Computed values

Sr2TiSnO6 (#87), at 6 GPa by PBE → min. optical phonon freq. at Γ (imag. as negative) -34.93 cm^-1, relative permittivity εr (electronic contribution, averaged over directions) 4.922, n_avg (long-wavelength limit, mean over directions) 2.219, birefringence Δn (ne − no) 0.019
SbAlNP (#160), in the unit cell of GaAlNP by PET-MAD-S 1.6 (machine-learned potential) → min. optical phonon freq. at Γ (imag. as negative) 84.34 cm^-1
MgCdSTe (#156), (0001) biaxial strain, ε = +3% by PBE → min. optical phonon freq. at Γ (imag. as negative) 41.47 cm^-1
2H-WSe2 (#194), (0001) biaxial strain, ε = -0.8% by PBE+D3(BJ) → min. optical phonon freq. at Γ (imag. as negative) 27.44 cm^-1, relative permittivity εr (electronic contribution, averaged over directions) 13.07, n_avg (long-wavelength limit, mean over directions) 3.615 [measured: unstrained WSe2 (P63/mmc): refractive index 4.5 (at 589 nm, only one index listed)]
ScGaAl2N4 (#156) by r2SCAN → min. optical phonon freq. at Γ (imag. as negative) 95.57 cm^-1
cubic BaTiO3 (#221), (001) biaxial strain, ε = -1.6% by PET-MAD-S 1.6 (machine-learned potential) → min. optical phonon freq. at Γ (imag. as negative) -236.3 cm^-1
MgZnO2 (P3m1), +2% biaxial strain in the (10-10) plane by PBE → min. optical phonon freq. at Γ (imag. as negative) 126.5 cm^-1, relative permittivity εr (electronic contribution, averaged over directions) 3.804, n_avg (long-wavelength limit, mean over directions) 1.950
hexagonal MoP, (10-10) biaxial strain, ε = -2% by PBE → min. optical phonon freq. at Γ (imag. as negative) 409.9 cm^-1
Sc2InGaO6 (#8) by PBE → min. optical phonon freq. at Γ (imag. as negative) 90.59 cm^-1
vacancy-ordered double perovskite Cs2HfI6, (110) biaxial strain, ε = +1% by PBEsol → min. optical phonon freq. at Γ (imag. as negative) 11.76 cm^-1, relative permittivity εr (electronic contribution, averaged over directions) 4.418, n_avg (long-wavelength limit, mean over directions) 2.102
Cr3TiSi4 (R3) by MACE-MPA-0 (machine-learned potential) → min. optical phonon freq. at Γ (imag. as negative) 148.9 cm^-1
Mo6PtAl (#200) by PBEsol → min. optical phonon freq. at Γ (imag. as negative) 125.9 cm^-1
BaCaTi2O6 (#99) by MACE-MPA-0 (machine-learned potential) → min. optical phonon freq. at Γ (imag. as negative) 112.6 cm^-1
RuCo2NiSi8 (#10) by PBE → min. optical phonon freq. at Γ (imag. as negative) 64.14 cm^-1
PtSi (#198) by WC → min. optical phonon freq. at Γ (imag. as negative) 48.43 cm^-1
TaSiGe2 (#115) by r2SCAN → min. optical phonon freq. at Γ (imag. as negative) 34.00 cm^-1
Ga6PAs2Sb3 (#6) by PBEsol → min. optical phonon freq. at Γ (imag. as negative) 42.04 cm^-1
HfZrTa2O8 (Pmmm) by MACE-MPA-0 (machine-learned potential) → min. optical phonon freq. at Γ (imag. as negative) 42.74 cm^-1
Te2SiO6 (P21/c) by MACE-MPA-0 (machine-learned potential) → min. optical phonon freq. at Γ (imag. as negative) 58.15 cm^-1
YSc2InN4 (P4mm) by PET-MAD-S 1.6 (machine-learned potential) → min. optical phonon freq. at Γ (imag. as negative) 113.8 cm^-1
CdSc2O4 (#227) by MACE-MPA-0+D3(BJ) (machine-learned potential) → min. optical phonon freq. at Γ (imag. as negative) 117.9 cm^-1
Ta2NbW3 (#65) by PET-OMAD-S (machine-learned potential) → min. optical phonon freq. at Γ (imag. as negative) 50.19 cm^-1
NiAl2 (Immm), -0.8% biaxial strain in the (001) plane by PBEsol → min. optical phonon freq. at Γ (imag. as negative) 215.3 cm^-1
Ir3Si (#221), in the unit cell of Ni3Si by PBE → min. optical phonon freq. at Γ (imag. as negative) 167.4 cm^-1
2H-WS2, [11-20] axis strained uniaxially by -2.25% by rVV10 → min. optical phonon freq. at Γ (imag. as negative) 25.01 cm^-1
wurtzite MgO (P63mc), at 1.5 GPa by PBEsol → min. optical phonon freq. at Γ (imag. as negative) 291.8 cm^-1, relative permittivity εr (electronic contribution, averaged over directions) 2.988, n_avg (long-wavelength limit, mean over directions) 1.729, birefringence Δn (ne − no) 0.003 [measured: MgO (Fm-3m) at ambient pressure: electronic permittivity 2.95 (square of refractive index); MgO (periclase, Fm-3m) at ambient pressure: refractive index 1.73 (single crystal, visible)]
Cd2HgS2Se (#156) by LDA → min. optical phonon freq. at Γ (imag. as negative) 26.39 cm^-1
IrCo2NiGe2 (#115) by SevenNet-l3i5 (machine-learned potential) → min. optical phonon freq. at Γ (imag. as negative) 85.12 cm^-1
Mg2SbI (#160) by SevenNet-l3i5+D3(BJ) (machine-learned potential) → min. optical phonon freq. at Γ (imag. as negative) 30.88 cm^-1
cubic diamond (C), [001] axis strained uniaxially by -3% by LCBOP (force field) → min. optical phonon freq. at Γ (imag. as negative) 907.1 cm^-1
In4ScAlN6 (#156), at 10 GPa by PET-OMat-S (machine-learned potential) → min. optical phonon freq. at Γ (imag. as negative) 45.46 cm^-1
SnSiO4 (#65), in the unit cell of GeSiO4 by LDA → min. optical phonon freq. at Γ (imag. as negative) -148.0 cm^-1, relative permittivity εr (electronic contribution, averaged over directions) 3.595